Computed values

LAK gives Rb2AgF5 [P4/mmm] (uniaxially strained by -0.5% along [100]) a density of states within about 0.2 eV of the Fermi energy of 0.627 states/eV per atom.
DFT (r2SCAN) predicts that Hg4SrAs2 [R-3m] (uniaxially strained by -0.8% along [11-20]) has a calculated E_g of 0.00 eV.
HSEsol gives CoPtPd2 [Pmmm] a density of states within about 0.2 eV of the Fermi energy of 0.462 states/eV per atom, an electron spin polarization in an energy window around E_F of -42.90 % and a maximum spin magnetic moment on a single atom of 2.501 μ_B.
MACE-MPA-0 (machine-learned potential) gives Pb2CoPO6 [Fm-3m] an average volume per atom of 11.5 Å3/atom.
DFT-PBEsol predicts that HgBe3S3Te [P3m1] has an average volume per atom of 18.7 Å3/atom.
DFT-PBEsol gives Fe12Co3Ni [Pm-3m] a net magnetic moment μ of 2.22 Bohr magnetons per atom.
DFT-PBEsol predicts that NbMoW5 [Cm] (-1.5% biaxial strain in the (001) plane) (remark: doubtful: it relaxed to a cell whose proportions differ from the given one's by over 8%) has a density of states within about 0.2 eV of the Fermi energy of 0.408 states/eV per atom, a strain energy of 11.08 meV/atom and a mean in-plane stress σ_∥ (positive = tensile) of -7.393 GPa.
DFT (r2SCAN) gives NiTaF6 [P4/mmm] (P4/mmm atomic arrangement with 33% mixed pairs) a net magnetic moment μ of 0.25 Bohr magnetons per atom.
PET-OMat-S (machine-learned potential) predicts that TiPdSi2 [Pmmm] has an average volume per atom of 14.3 Å3/atom.
DFT (r2SCAN) predicts that Be2Zn3S4Te [R3m] has a threshold energy for strong absorption (10 per micrometer) of 4.154 eV, an optical reflectivity at a wavelength of 589 nm of 19.00 %, a RI at 589 nm of 2.545, an extinction coefficient at 589 nm of 0.007, a RI at 193 nm of 2.957 and an extinction coefficient at 193 nm of 2.134.
SOGGA predicts that Cs4Na4Tl4BiSb3 [R3m] (remark: doubtful: it includes the strain energy of another functional's geometry) has an E_form of -0.25 eV per atom.
mBEEF gives Y2ZrP3 [P-3m1] an E_form of -1.70 eV per atom.